DFT results

InAl2GaAs2Sb2 (Cm, no. 8) by PBEsol+D3(BJ) (remark: doubtful: it includes the strain energy of another functional's geometry) -> formation energy referenced to the Cm phases of InAl3As2Sb2 and InGa3As2Sb2 -7.055 meV per atom